Calculations on Al at the bcc Mo Σ9 (114)[1-10] symmetric tilt GB (replacing Mo at the most compressed boundary site, coverage of one solute atom per 0.84 nm²) with r²SCAN (remark: this method missed its lab check) yield a dopant or impurity segregation energy, bulk Mo substitutional site as zero (negative if trapped) of -0.46 eV.